DD-PBE0 run on diffusion of the B interstitial or interstitialcy along the Σ5 (210)[001] symmetric tilt grain boundary in diamond-cubic Si, charge state q = 0 (remark: not checked against measurements; its electronic state is unsure) finished: E(segregated defect) − E(same defect in bulk Si) = -1.03 eV